DFT results

r2SCAN+rVV10 gives an M-phase (P21/c) HfO2 (001) film with 6 layers of metal ions and vacuum on both sides (εxx = εyy = +1.5%, clean slab) (remark: not checked against measurements) an in-plane stress along the cell's 5.16 Å edge (of the equally strained bulk crystal, positive if tensile) of 6.13 GPa, an in-plane stress perpendicular to the cell's 5.16 Å edge (of the equally strained bulk crystal, positive if tensile) of 7.18 GPa, an in-plane shear stress magnitude along the cell's 5.16 Å edge (of the equally strained bulk crystal) of 0.00 GPa, a surface stress along the cell's 5.16 Å edge (positive if tensile) of 2.47 N/m, a surface stress perpendicular to the cell's 5.16 Å edge (positive if tensile) of 2.67 N/m and a magnitude of the shear surface stress along the cell's 5.16 Å edge of 5.74 N/m.